Simulation summary

| crystal | symmetry | system | theory | energy of the lowest plasmon by DMFT, for the best-conducting or the mean polarisation [eV] |
|---|---|---|---|---|
| Ni3Ga2SbO8 | R-3m | double counting: following, bands: r2scan, kelvin: 600, wavelength: 5000 | r2SCAN+DMFT at 600 K with no U on the anions, paramagnetic | 1.19 |